Simulation summary

LaIr3Zn2 (space group P6/mmm), neutral Ir vacancy, 36-atom cell, from the pure elements; vdW-DF-C09 (remark: doubtful: it includes the strain energy of another functional's geometry); formation energy 1.53 eV
IrCu2Al3 (space group P4/mmm), neutral Al-on-Ir antisite, 24-atom cell, from the pure elements; PBEsol; formation energy 2.38 eV
Ba2Rh (space group P-3m1, #164), V_Ba^0 center (site 1 of 3), 36-atom cell, Ba-rich; r2SCAN; formation energy 2.61 eV
ordered K3OCl0.5Br0.5 (space group Cmmm, #65), He_i^0 center, 30-atom cell, from the pure elements; PBEsol; formation energy 0.21 eV
MgLaPt4Al2 (space group R-3m, #166), La_Mg^0 center, 32-atom cell, from the pure elements; MS-B86bl (remark: doubtful: it includes the strain energy of another functional's geometry); formation energy 2.29 eV
MnAu5Cu2 (space group Pbam), neutral Au vacancy (site 2 of 3), 32-atom cell, from the pure elements; MACE-MPA-0 (machine-learned potential); formation energy 0.70 eV
Nb3WS8 (space group Cm, #8), B_i^0 center, 36-atom cell, from the pure elements; PET-OMAD-S (machine-learned potential) (remark: doubtful: it includes the strain energy of another functional's geometry); formation energy 0.15 eV
MnCoPt6 (space group P4/mmm, #123), Co_Pt^0 center (next to 4 Co and 8 Pt), 32-atom cell, from the pure elements; PET-OMat-S (machine-learned potential) (remark: not the ground state); formation energy 0.01 eV
InGa2AlSe4 (space group P3m1), neutral Ga vacancy (site 4 of 4), 48-atom cell, from the pure elements; rVV10; formation energy 2.27 eV
filled skutterudite LaPt4Ge12, Ge_i^0 center, 34-atom cell, from the pure elements; r2SCAN+SOC (remark: doubtful: it includes the strain energy of another functional's geometry); formation energy 1.34 eV
Ti5Co6Ni (space group C2/m, #12), Co_Ti^0 center (site 1 of 3), 24-atom cell, from the pure elements; r2SCAN+rVV10 (remark: doubtful: it includes the strain energy of another functional's geometry); formation energy -0.19 eV
ScHf3Te8 (space group C2/m), neutral Sc interstitial, 24-atom cell, from the pure elements; r2SCAN+D3(BJ); formation energy -2.84 eV
Sc2PbZrO6 (space group R3, #146), Zr_Sc^0 center (site 1 of 2), 70-atom cell, from the pure elements; r2SCAN+rVV10 (remark: doubtful: it includes the strain energy of another functional's geometry); formation energy 1.54 eV
CaY2Al9 (space group R-3m), neutral Y-on-Ca antisite, 48-atom cell, from the pure elements; optB88-vdW (remark: doubtful: it includes the strain energy of another functional's geometry); formation energy -0.21 eV
TiTa3NbC5 (space group Cm, #8), V_Ta^0 center (site 3 of 3), 30-atom cell, from the pure elements; PBEsol; formation energy 5.20 eV
Nb2CrMn (space group P4/mmm, #123), V_Cr^0 center, 32-atom cell, from the pure elements; r2SCAN; formation energy 1.47 eV
MgCuAs (space group P3m1, #156), V_Cu^0 center (7-fold site), 54-atom cell, from the pure elements; PET-OMat-S (machine-learned potential); formation energy -0.32 eV
Au7AgIn6Sn2 (space group Pmm2, #25), V_Au^0 center (site 2 of 5), 32-atom cell, from the pure elements; HSE06 (remark: doubtful: it includes the strain energy of another functional's geometry); formation energy 0.54 eV
Hf8C2N3 (space group C2/m, #12), V_C^0 center, 26-atom cell, from the pure elements; r2SCAN+SOC (remark: doubtful: it includes the strain energy of another functional's geometry); formation energy 1.87 eV
NbVCu2Ge4 (space group P4mm, #99), Vac_Cu^0 center, 32-atom cell, from the pure elements; r2SCAN; formation energy 0.56 eV
ordered PbSe0.5Te0.5 (space group C2/m, #12), V_Se^0 center (site 1 of 2), 36-atom cell, from the pure elements; HSE06 (remark: doubtful: it includes the strain energy of another functional's geometry); formation energy 2.51 eV
Ag4Zn2Al (space group Cmmm, #65), V_Zn^0 center, 28-atom cell, from the pure elements; HSE06 (remark: doubtful: it includes the strain energy of another functional's geometry); formation energy 0.67 eV
NbWO4 (space group I4_1md, #109), V_W^0 center, 36-atom cell, from the pure elements; r2SCAN; formation energy 1.01 eV
Cu4ZnAl3 (space group Pmma), neutral Zn vacancy, 32-atom cell, from the pure elements; r2SCAN; formation energy 0.90 eV
ordered GaTe0.375Se0.125S0.5 (space group P1, #1), Te_i^0 center, 32-atom cell, from the pure elements; r2SCAN+D4; formation energy 1.98 eV
La4RhPd (space group P4/mcc), neutral La vacancy, 24-atom cell, from the pure elements; MACE-MPA-0 (machine-learned potential); formation energy 1.29 eV
Yb3Pt4 (space group R-3, #148), V_Pt^0 center (site 1 of 3), 28-atom cell, Yb-rich; HSE06 (remark: doubtful: it includes the strain energy of another functional's geometry); formation energy -0.48 eV
Pu3Al (space group P4mm, #99), V_Pu^0 center (4-fold site), 32-atom cell, Al-rich; SOGGA (remark: doubtful: it includes the strain energy of another functional's geometry); formation energy 1.79 eV
La2CuZn4Ga3 (space group P-4m2, #115), V_Ga^0 center (4-fold site), 30-atom cell, from the pure elements; PBEsol; formation energy 1.73 eV
ZrFeGa5 (space group P4/mmm, #123), V_Fe^0 center, 28-atom cell, from the pure elements; PET-OMat-S (machine-learned potential); formation energy 0.84 eV
Sc2AuGa3 (space group P3m1), neutral Sc interstitial, 36-atom cell, from the pure elements; r2SCAN; formation energy 2.26 eV
ScMo3Fe8 (space group P3m1, #156), V_Mo^0 center (next to 12 Fe and 4 Mo), 36-atom cell, from the pure elements; TM (remark: doubtful: it includes the strain energy of another functional's geometry); formation energy 3.99 eV